## Sr2CaSnSe4 in P2/m
PET-MAD-S 1.6 (machine-learned potential) results
Voigt–Reuss–Hill shear modulus: 30.95 GPa
Hill-averaged Young's modulus: 76.45 GPa
maximum zone-centre vibrational frequency of the computational cell: 207.8 1/cm
ν_VRH: 0.235
longitudinal sound velocity vl (polycrystalline): 4.370 km s⁻¹
aggregate shear-wave velocity VS: 2.572 km s⁻¹

## Cu3AlGa2S6 in C2/m
PBEsol results
Voigt–Reuss–Hill shear modulus: 21.56 GPa
Hill-averaged Young's modulus: 59.27 GPa
maximum zone-centre vibrational frequency of the computational cell: 449.2 1/cm
alloy formation enthalpy from the R-3m parent compounds CuGaS2 and CuAlS2: 1.078 meV per atom
ν_VRH: 0.375
longitudinal sound velocity vl (polycrystalline): 5.148 km s⁻¹

## Mn3FeB4 in Pm
PET-OMat-S (machine-learned potential) results
Voigt–Reuss–Hill shear modulus: 163.4 GPa
Hill-averaged Young's modulus: 397.8 GPa
ν_VRH: 0.217
longitudinal sound velocity vl (polycrystalline): 8.276 km s⁻¹
aggregate shear-wave velocity VS: 4.974 km s⁻¹
Debye characteristic temperature from elastic data: 809.2 K

## CuIn3P2Se2 in P-4m2
PET-OMAD-S (machine-learned potential) results
Voigt–Reuss–Hill shear modulus: 25.45 GPa
Hill-averaged Young's modulus: 67.17 GPa
elastic stiffness coefficient c11: 105.2 GPa
elastic stiffness coefficient c12: 31.27 GPa
elastic stiffness coefficient c13: 51.33 GPa
elastic stiffness coefficient c33: 80.44 GPa

## GaB3AsBi3 in Cm
PET-OMAD-S (machine-learned potential) results
Voigt–Reuss–Hill shear modulus: 43.78 GPa
Hill-averaged Young's modulus: 109.7 GPa
maximum zone-centre vibrational frequency of the computational cell: 575.3 1/cm
alloy formation enthalpy from the I-42m parent compounds Ga4AsBi3 and B4AsBi3: 69.10 meV per atom
ν_VRH: 0.253
longitudinal sound velocity vl (polycrystalline): 4.054 km s⁻¹

## CaCdMgSi2 in I-4m2
PET-MAD-S 1.6 (machine-learned potential) results
Voigt–Reuss–Hill shear modulus: 34.41 GPa
Hill-averaged Young's modulus: 86.54 GPa
elastic stiffness coefficient c11: 121.9 GPa
elastic stiffness coefficient c12: 15.22 GPa
elastic stiffness coefficient c13: 35.30 GPa
elastic stiffness coefficient c33: 121.0 GPa

## MgAgGaSe2S in P1
PBEsol results
Voigt–Reuss–Hill shear modulus: 16.22 GPa
Hill-averaged Young's modulus: 44.46 GPa
maximum zone-centre vibrational frequency of the computational cell: 373.2 1/cm
alloy formation enthalpy from the Cm parent compounds MgAgGaSe3 and MgAgGaS3: -4.531 meV per atom
ν_VRH: 0.371
longitudinal sound velocity vl (polycrystalline): 4.160 km s⁻¹

## Sc4In2GaN7 in R3m
PET-MAD-S 1.6+D3(BJ) (machine-learned potential) results
Voigt–Reuss–Hill shear modulus: 126.3 GPa
Hill-averaged Young's modulus: 315.9 GPa
elastic stiffness coefficient c11: 403.5 GPa
elastic stiffness coefficient c12: 133.4 GPa
elastic stiffness coefficient c13: 101.4 GPa
elastic stiffness coefficient c33: 421.0 GPa

## ordered Cd0.2Mg0.8S0.8Se0.2 in I-4m2
PBEsol results
Voigt–Reuss–Hill shear modulus: 17.24 GPa
Hill-averaged Young's modulus: 46.92 GPa
elastic stiffness coefficient c11: 85.95 GPa
elastic stiffness coefficient c12: 33.72 GPa
elastic stiffness coefficient c13: 49.72 GPa

## ordered Cd0.6Zn0.4Se0.4S0.4Te0.2 in Imm2
Stillinger-Weber (force field) results
Voigt–Reuss–Hill shear modulus: 31.87 GPa
Hill-averaged Young's modulus: 81.75 GPa
maximum zone-centre vibrational frequency of the computational cell: 407.1 1/cm
alloy formation enthalpy from the Imm2 parent compounds Cd3Zn2Se4Te and Cd3Zn2S4Te: 6.369 meV per atom
ν_VRH: 0.282
longitudinal sound velocity vl (polycrystalline): 4.448 km s⁻¹

## Ga3BN4 in P-43m
PET-OMAD-S (machine-learned potential) results
Voigt–Reuss–Hill shear modulus: 125.8 GPa
Hill-averaged Young's modulus: 317.0 GPa
maximum zone-centre vibrational frequency of the computational cell: 726.3 1/cm
alloy formation enthalpy from the F-43m parent compounds BN and GaN: 192.6 meV per atom
ν_VRH: 0.260
theoretical Vickers hardness (Hv, empirical model): 19.00 GPa

## Fe3CoNi2Zn2N2 in Fmmm
PET-OMat-S (machine-learned potential) results
Voigt–Reuss–Hill shear modulus: 77.67 GPa
Hill-averaged Young's modulus: 199.5 GPa
maximum zone-centre vibrational frequency of the computational cell: 690.7 1/cm
ν_VRH: 0.285
longitudinal sound velocity vl (polycrystalline): 5.778 km s⁻¹
aggregate shear-wave velocity VS: 3.171 km s⁻¹

## Na2PtI4Br2 in P-1
PET-MAD-S 1.6+D3(BJ) (machine-learned potential) results
Voigt–Reuss–Hill shear modulus: 6.48 GPa
Hill-averaged Young's modulus: 17.18 GPa
maximum zone-centre vibrational frequency of the computational cell: 209.8 1/cm
alloy formation enthalpy from the R-3 parent compounds Na2PtI6 and Na2PtBr6: 8.977 meV per atom
ν_VRH: 0.327

## Hf5Pd3 in P4/mmm
SevenNet-0 (machine-learned potential) results
Voigt–Reuss–Hill shear modulus: 25.42 GPa
Hill-averaged Young's modulus: 72.22 GPa
elastic stiffness coefficient c11: 177.6 GPa
elastic stiffness coefficient c12: 137.0 GPa
elastic stiffness coefficient c13: 137.4 GPa
elastic stiffness coefficient c33: 184.3 GPa

## double perovskite Ba2MgWO6 in Fm-3m
r²SCAN results
Voigt–Reuss–Hill shear modulus: 82.81 GPa
Hill-averaged Young's modulus: 206.7 GPa
elastic stiffness coefficient c11: 219.5 GPa
elastic stiffness coefficient c12: 95.25 GPa
elastic stiffness coefficient c44: 100.4 GPa
ν_VRH: 0.248

## CaLaPt2Zn2 in P-3m1
r²SCAN results
Voigt–Reuss–Hill shear modulus: 14.86 GPa
Hill-averaged Young's modulus: 41.76 GPa
elastic stiffness coefficient c11: 129.8 GPa
elastic stiffness coefficient c12: 113.8 GPa
elastic stiffness coefficient c13: 52.95 GPa
elastic stiffness coefficient c33: 63.65 GPa